Simulation summary

Ga2HgO4 (Fd-3m), compare: mixture by RPBE against the same mixture relaxed again => RPBE energy relative to the mixture of competing phases 68 meV atom⁻¹
NiLi2Si (F-43m), compare: mixture by RPBE against the same mixture relaxed again => RPBE energy relative to the mixture of competing phases 31 meV atom⁻¹
Ca3NdO4 (Pm-3m), compare: mixture by RPBE against the same mixture relaxed again => RPBE energy relative to the mixture of competing phases 94 meV atom⁻¹
SmPd2Bi (Fm-3m), compare: mixture by RPBE against the same mixture => RPBE energy relative to the mixture of competing phases 75 meV atom⁻¹
AlZnSbTe (R3m), compare: mixture by RPBE against the same mixture relaxed again => RPBE energy relative to the mixture of competing phases 7 meV atom⁻¹